DFT results

Calculations on triclinic Sn₂GeTe₄ in P1̄ with MS0 yield an electronic DOS in a window of about ±0.4 eV centered on the Fermi energy of 0.385 states/eV per atom.

Calculations on a neutral vacancy on the Si sublattice (V_{Si}) (6-fold site) in hexagonal Co₆ZrSi₄ in P6̄m2 (33-atom cell) with MVS yield an electronic DOS in a window of about ±0.4 eV centered on the Fermi energy of 0.766 states/eV per atom, a spin polarization around the Fermi energy of -30.49 %, a M_tot per cell of 10.7 μB and a maximum local spin moment of 1.501 μB.

With HSEsol, we obtain for neutral antisite Sr on the Rh sublattice (Sr_{Rh}) (site 3 of 3) in tetragonal Sr₂Rh₄NiSb₃ in P4̄m2 (30-atom cell) an electronic DOS in a window of about ±0.4 eV centered on the Fermi energy of 0.383 states/eV per atom, a spin polarization around the Fermi energy of -18.59 % and a maximum local spin moment of 1.018 μB.

With r2SCAN, we obtain for K substituting for Ba in Ba2Pd3Ga4Sn in C222 (1 in 6) an electronic DOS in a window of about ±0.4 eV centered on the Fermi energy of 0.481 states/eV per atom.

With r2SCAN+SOC, we obtain for a neutral Te self-interstitial (Teᵢ) in trigonal HfPtPd₂Te₈ in P3m1 (36-atom cell) an electronic DOS in a window of about ±0.4 eV centered on the Fermi energy of 0.391 states/eV per atom.

With r2SCAN, we obtain for a neutral As-on-Ge antisite (site 1 of 2) in La8Ge5As in I-4 (28-atom cell) an electronic DOS in a window of about ±0.4 eV centered on the Fermi energy of 0.677 states/eV per atom.

Calculations on Ru incorporated on the Rh sublattice (Ru_{Rh}) in tetragonal MgRh₂NiC in P4/mmm (1 in 12) with HSE03 yield an electronic DOS in a window of about ±0.4 eV centered on the Fermi energy of 0.348 states/eV per atom.

With r2SCAN, we obtain for a neutral vacancy on the La sublattice (V_{La}) in orthorhombic La₂Pd₂Cu in Immm (40-atom cell) an electronic DOS in a window of about ±0.4 eV centered on the Fermi energy of 0.698 states/eV per atom.

Calculations on Al incorporated on the Ti sublattice (Al_{Ti}) in anti-CdI2-type Ti₂O in P3̄m1 (1 in 18) with r2SCAN+SOC yield an electronic DOS in a window of about ±0.4 eV centered on the Fermi energy of 0.336 states/eV per atom.

Calculations on tetragonal HfTi₂C₂N in I4mm with AM05 yield an electronic DOS in a window of about ±0.4 eV centered on the Fermi energy of 0.266 states/eV per atom.

Calculations on a neutral vacancy on the P sublattice (V_{P}) (site 2 of 4) in rhombohedral Cu₄GaP₁₀ in R3m (30-atom cell) with r2SCAN+SOC yield an electronic DOS in a window of about ±0.4 eV centered on the Fermi energy of 0.232 states/eV per atom.

Calculations on substitutional Mg (Mg_{Au}) in cubic Au in Fm3̄m (1 in 27) with r2SCAN yield an electronic DOS in a window of about ±0.4 eV centered on the Fermi energy of 0.304 states/eV per atom.

With r2SCAN, we obtain for Co substituting for Rh in ScMnRh2 in Fm-3m (1 in 16) an electronic DOS in a window of about ±0.4 eV centered on the Fermi energy of 0.431 states/eV per atom, a spin polarization around the Fermi energy of 14.36 %, a M_tot per cell of 36.17 μB and a maximum local spin moment of 4.022 μB.

Calculations on a neutral Zr-on-Y antisite in Y4ZrN5 in I4/m (30-atom cell) with HISS yield an electronic DOS in a window of about ±0.4 eV centered on the Fermi energy of 0.154 states/eV per atom.

Calculations on vanadium incorporated on the Ta sublattice in hexagonal Ti₅Ta in P6̄2m (1 in 6) with PBEsol yield an electronic DOS in a window of about ±0.4 eV centered on the Fermi energy of 1.420 states/eV per atom.

With PBEsol, we obtain for neutral interstitial C (Cᵢ) in orthorhombic Nb₁₄WPt in Cmmm (32-atom cell) an electronic DOS in a window of about ±0.4 eV centered on the Fermi energy of 0.895 states/eV per atom.

Calculations on orthorhombic MgZrRh in Pnma with HISS yield an electronic DOS in a window of about ±0.4 eV centered on the Fermi energy of 0.472 states/eV per atom.

With HSE06, we obtain for K substituting for Cs in Cs2TcF6 in P-3m1 (16.7% K) an electronic DOS in a window of about ±0.4 eV centered on the Fermi energy of 0.320 states/eV per atom.

Calculations on neutral antisite Cu on the Ti sublattice (Cu_{Ti}) (next to 5 Al, 7 Cu and 4 Ti) in orthorhombic TiCuAl in Amm2 (36-atom cell) with r2SCAN yield an electronic DOS in a window of about ±0.4 eV centered on the Fermi energy of 0.536 states/eV per atom, a spin polarization around the Fermi energy of -3.23 %, a M_tot per cell of 12.86 μB and a maximum local spin moment of 1.166 μB.

Calculations on monoclinic Y₂Ru₂BSi₂ in C2/m with r2SCAN+D3(BJ)-ATM yield an electronic DOS in a window of about ±0.4 eV centered on the Fermi energy of 0.391 states/eV per atom.

With r2SCAN, we obtain for Y6SiS5 in C2/m an electronic DOS in a window of about ±0.4 eV centered on the Fermi energy of 0.363 states/eV per atom.

With LDA, we obtain for rhombohedral Pd₃Pb in R3̄m an electronic DOS in a window of about ±0.4 eV centered on the Fermi energy of 0.435 states/eV per atom.

Calculations on tetragonal Sc₃CoIn₂ in P4/mmm with optB88-vdW yield an electronic DOS in a window of about ±0.4 eV centered on the Fermi energy of 0.704 states/eV per atom and a maximum local spin moment of 0.555 μB.

With PBEsol, we obtain for FeSi-type PdGa an electronic DOS in a window of about ±0.4 eV centered on the Fermi energy of 0.284 states/eV per atom.

With PBEsol, we obtain for Ta12FeOsRu2 in Cm an electronic DOS in a window of about ±0.4 eV centered on the Fermi energy of 0.632 states/eV per atom and an alloy formation enthalpy from the C2/m parent compounds Ta₆FeRu and Ta₆OsRu of 0.855 meV/atom.

Calculations on Cr incorporated on the Ti sublattice (Cr_{Ti}) in beta-Ti₃Au in Pm3̄n (1 in 24) with PBEsol yield an electronic DOS in a window of about ±0.4 eV centered on the Fermi energy of 1.017 states/eV per atom, a spin polarization around the Fermi energy of 0.40 %, a M_tot per cell of 0.505 μB and a maximum local spin moment of 1.165 μB.

Calculations on tetragonal Y₃Pd₂Zn in P4/mmm with r2SCAN yield an electronic DOS in a window of about ±0.4 eV centered on the Fermi energy of 0.641 states/eV per atom.

Calculations on YbCr2Si2 in I4/mmm with PBEsol+SOC (remark: 4f moments left out) yield an electronic DOS in a window of about ±0.4 eV centered on the Fermi energy of 0.882 states/eV per atom, a maximum local spin moment of 0.161 μB and a maximum absolute local orbital moment of 0.001 μB.

With HSE06, we obtain for tetragonal Sc₂Ni₄GaGe₃ in P4̄m2 an electronic DOS in a window of about ±0.4 eV centered on the Fermi energy of 0.451 states/eV per atom.

With r2SCAN+rVV10, we obtain for a neutral vacancy on the Sc sublattice (V_{Sc}) in rhombohedral Sc₂IrNi₃ in R3̄m (24-atom cell) an electronic DOS in a window of about ±0.4 eV centered on the Fermi energy of 0.836 states/eV per atom.

Calculations on In incorporated on the Ag sublattice (In_{Ag}) in cubic AgCuSn in F4̄3m (1 in 8) with PBEsol yield an electronic DOS in a window of about ±0.4 eV centered on the Fermi energy of 0.362 states/eV per atom.

Calculations on a neutral vacancy on the Se sublattice (V_{Se}) (site 4 of 6) in monoclinic PdZrMoSe₆ in Cm (27-atom cell) with HSE06 yield an electronic DOS in a window of about ±0.4 eV centered on the Fermi energy of 0.213 states/eV per atom.